Simulation summary

crystal & case & method & remark & result \\
\hline
the reaction AlH(CH3)I* → AlHI* + CH3* on Al/Cu-terminated θ-CuAl2(101) & - & r2SCAN+rVV10//rev-vdW-DF2 & this method puts whole depositions too far uphill & ΔE of reaction with adsorbates at infinite separation 0.26 eV \\
CO2* → CO* + O* step on an Ir(211) surface pre-dosed with 9.1 CO per nm² & lateral cell area: 1.09 nm² & RPBE//rev-vdW-DF2 & not checked against measurements & ΔE of reaction with adsorbates at infinite separation 1.26 eV \\
reaction MoBr* + H* → Mo* + HBr* on Mo/Si-terminated tetragonal MoSi2(110) & - & rev-vdW-DF2 & this method puts whole depositions too far uphill & ΔE of reaction with adsorbates at infinite separation 1.86 eV \\
the reaction cyclo[CH2CH2CH2CH2CH2CH2]* → cyclo[CH2CH2CH2CH2CH2CH]* + H* on Pt(111) & - & optB88-vdW//rev-vdW-DF2 & not checked against measurements & ΔE of reaction with adsorbates at infinite separation 0.00 eV \\
low quartz SiO2(10-10) with 7.6 vicinal silanols per square nanometre & etch step (*O)Si(OH)3 + H2O(g) + H2O(g) → *OH + H2O(g) + Si(OH)4(g) (H2O breaking the last Si-O back bond, with a second H2O as the proton's relay; once the site has reacted with 2 H2O), 1.31 nm² slab model & RPBE//r2SCAN+rVV10 & not checked against measurements; other bonds change too & reaction energy from separated reactants to separated products 0.07 eV; ΔE (separated reactants → adsorbed products) -0.34 eV \\
TiF4* + H* → TiF3* + HF* step on the (0001) surface of Ti5Si3 with mixed Si/Ti termination & - & RPBE//rev-vdW-DF2 & this method puts whole depositions too far uphill; the program warned about an electronic state & ΔE of reaction with adsorbates at infinite separation 1.89 eV \\
CH3CH2OH* → CH2CH2OH* + H* on Ru(0001) precovered with 1.3 hfac nm⁻² & 1.59 nm² cell, hfac: hexafluoroacetylacetonate & optB88-vdW//rev-vdW-DF2 & not checked against measurements & ΔE of reaction with adsorbates at infinite separation 0.02 eV \\
C2H2* → CHC* + H*, Al/Cu-terminated η2-CuAl(001), axes b < c < a & - & r2SCAN+rVV10//rev-vdW-DF2 & not checked against measurements & ΔE of reaction with adsorbates at infinite separation 0.93 eV \\
the reaction SiH3CH3* → SiH2CH3* + H* on Co/Si-terminated CoSi(100) precovered with 3.4 CH2CHCH2 per nm² & 1.17 nm² cell & r2SCAN+rVV10//rev-vdW-DF2 & not checked against measurements; the layer rearranges into a higher form than its reference, and a lower one may exist; the slab's lower magnetic state isn't used & ΔE of reaction with adsorbates at infinite separation -0.12 eV \\
the reaction Zr(C2H5)Br3* → Zr(C2H4)Br3* + H* on Al-terminated D023-ZrAl3(110) & - & rev-vdW-DF2 & this method puts whole depositions too far uphill & ΔE of reaction with adsorbates at infinite separation -0.03 eV \\
H-covered Ge(001)-2×1 & reaction GeH4(g) + H* → GeH3* + H2(g) (exchange with a surface group; the molecule's Ge atom gives one of its own H atoms to the leaving group, and takes the surface's) at a surface Sn atom next to Ge, 2.56 nm² cell & rev-vdW-DF2//r2SCAN+rVV10 & not checked against measurements; the path's product lies well above the lowest & reaction energy from separated reactants to separated products 0.35 eV; ΔE_rxn from the separated reactants to the adsorbed products, prior to desorption 0.31 eV; energy needed to release the adsorbed product into the gas phase 0.04 eV \\
fragmentation of surface-bound Si3H8 into SiH3SiH2 and SiH3 adsorbates on Si-terminated Mo3Si(110) after preadsorption of 5.9 × 10¹⁴ I atoms/cm² & lateral cell area: 1.35 nm² & RPBE//rev-vdW-DF2 & not checked against measurements; it may split as it lands; an adsorbed state may be short-lived & ΔE of reaction with adsorbates at infinite separation 1.59 eV \\
GeSe in non-crystalline form & reaction Ge-Ge + H2O → Ge-OH + H-Ge of one molecule with one Ge-Ge bond, one scissile bond of 2.65 Å chosen for a low-energy transition state, 2 Se and 2 Ge around the attacked Ge, 2 Se and 2 Ge around the leaving Ge at 99°, 108° and 140° to the scissile bond & PBE0-D3(BJ) on r2SCAN+rVV10 geometries & the same calculation in r2SCAN+rVV10 missed its lab check on reaction energies; a learned potential made the glass & Δ_rE relative to the infinitely separated molecule and glass, negative if exoergic 0.75 eV \\
the reaction RuF2* → RuF* + F* on Al/Ru-terminated RuAl(110) & - & optB88-vdW//rev-vdW-DF2 & this method puts whole depositions too far uphill & ΔE of reaction with adsorbates at infinite separation -0.09 eV \\
the reaction HCHO* → CH2* + O* on Rh(111) precovered with 6.0 Cl per nm² & 1.01 nm² cell & rev-vdW-DF2 & not checked against measurements & ΔE of reaction with adsorbates at infinite separation 0.15 eV \\
step NH3* + O* → NH2* + OH* on Ni2Al3(10-11) with Al termination & - & optB88-vdW//rev-vdW-DF2 & not checked against measurements & ΔE of reaction with adsorbates at infinite separation -0.17 eV \\
GeSe2 in non-crystalline form & reaction Ge-Se + HF → Ge-F + H-Se of one molecule with one Ge-Se bond, attack at the Ge of one GeSe4 unit, 2.41 Å bond taken as typical, leaving Se shared by 2 Ge with a bridging angle of 103° & PBE0-D3(BJ) on r2SCAN+rVV10 geometries & the same calculation in r2SCAN+rVV10 missed its lab check on reaction energies; a learned potential made the glass; includes a lasting rearrangement of the glass & Δ_rE relative to the infinitely separated molecule and glass, negative if exoergic 0.58 eV \\
amorphous hydrogenated silicon carbide (a-SiC:H) containing 42 at.% hydrogen (Si40C44H60 model) & reaction Si-C + HBr → Si-Br + H-C of one molecule with one Si-C bond, a 1.89-Å bond chosen so that the product is low in energy, with 4 C on the attacked Si and 1 H plus 3 Si on the leaving C at 84°, 113° and 116° to the bond & rev-vdW-DF2 on r2SCAN+rVV10 geometries & the same calculation in r2SCAN+rVV10 missed its lab check on reaction energies; the glass is a bond-switching model & Δ_rE relative to the infinitely separated molecule and glass, negative if exoergic -1.42 eV \\
amorphous SiO2 with one OH group to six Si (modelled as Si36O75H6) & reaction Si-O + CH3OH → Si-OCH3 + H-O of one molecule with one Si-O bond, at one 1.61 Å bond picked as typical, with the attacked Si bonded to 4 O, and the leaving O to 2 Si at an angle of 156° to the bond & PBE0-D3(BJ) on r2SCAN+rVV10 geometries & the same calculation in r2SCAN+rVV10 missed its lab check on reaction energies; the glass is a bond-switching model & Δ_rE relative to the infinitely separated molecule and glass, negative if exoergic 0.71 eV \\
reaction Hf(CpH)Cl2* → HfCl2* + CpH* on Hf/N-terminated HfN(100) & - & optB88-vdW//rev-vdW-DF2 & this method puts whole depositions too far uphill & ΔE of reaction with adsorbates at infinite separation 0.37 eV \\
dissociation of SiCl2N(C(CH3)(NCH3))(CH3)* into Me-amd* and SiCl2* on Co/Si-terminated CoSi2(110) & Me-amd: N,N'-dimethylacetamidinate & rev-vdW-DF2 & not checked against measurements & ΔE of reaction with adsorbates at infinite separation 0.00 eV \\
Ga2O3 in non-crystalline form & reaction Ga-O + HF → Ga-F + H-O of one molecule with one Ga-O bond, a single 1.78 Å bond, picked for its low product energy, between the attacked Ga (bound to 4 O) and the leaving O (bound to 2 Ga, bond angle 140°) & PBE0-D3(BJ) on r2SCAN+rVV10 geometries & the same calculation in r2SCAN+rVV10 missed its lab check on reaction energies; a learned potential made the glass; other bonds change too; the search is unsure in glasses with a metal; the molecule falls apart with no barrier; the attacked bond doesn't fully break & Δ_rE relative to the infinitely separated molecule and glass, negative if exoergic -1.62 eV \\
the reaction Ni(CH2CHCH2)2* → Ni(CH2CHCH2)(CH2CHCH)* + H* on Al-terminated NiAl(100) & - & optB88-vdW//rev-vdW-DF2 & this method puts whole depositions too far uphill & ΔE of reaction with adsorbates at infinite separation -0.82 eV \\
amorphous As2Se3 & reaction As-Se + HF → As-F + H-Se of one molecule with one As-Se bond, at one 2.43 Å bond picked for a low product, with the attacked As bonded to 3 Se, and the leaving Se to 2 As at an angle of 88° to the bond & r2SCAN on r2SCAN+rVV10 geometries & the same calculation in r2SCAN+rVV10 missed its lab check on reaction energies; a learned potential made the glass & Δ_rE relative to the infinitely separated molecule and glass, negative if exoergic 0.16 eV \\